DFT results

formula, space group, theory, remark, harmonic average of the effective mass of holes over crystal directions [m0]
monoclinic ScCrCu₂O₄, #12, DFT-r2SCAN, doubtful, 1.461